diamond cubic silicon, Ge_{Si}–Zn_{Si} complex, charge +1, spin 3/2, about C3v symmetry, nucleus: Si with 4 Si at 2.36 Å, 5.92 Å from the atom with the most spin, mean of 3 alike | PBEsol on HSE06 geometries (remark: the ground state is unsure; probably depends on the cell's size; sensitive to the k-mesh) | spin density integrated over the atom's Voronoi cell 0.030 electrons
baddeleyite-type hafnium oxide, Ti_{Hf}–Hᵢ complex, charge 0, spin 1/2, about C1 symmetry, nucleus: Hf with 7 O at 2.04 to 2.24 Å, 3.51 Å from the atom with the most spin | DD-PBE0 on HSE06 geometries | spin density integrated over the atom's Voronoi cell 0.001 electrons
4H-silicon carbide, F_{C}, 4H polytype, charge 0, spin 1/2, on the quasi-cubic site of C, about Cs symmetry, nucleus: Si with 4 C at 1.88 to 1.89 Å, 2.87 Å from the atom with the most spin, mean of 2 alike | r2SCAN on HSE06 geometries | spin density integrated over the atom's Voronoi cell 0.007 electrons